SCAN+rVV10 predicts that MgCdV2O7 in C2 has a cell volume per atom of 12.9 Å³/atom. r2SCAN-L gives trigonal AlCuNiZr in P-3m1, no. 164 a cell volume per atom of 15.0 Å³/atom. PET-OMat-S (machine-learned potential) gives rhombohedral Ba4N2HI in R-3m, no. 166 a cell volume per atom of 28.7 Å³/atom. HSE06 gives trigonal AuGeBi in P3m1, no. 156 a cell volume per atom of 24.4 Å³/atom.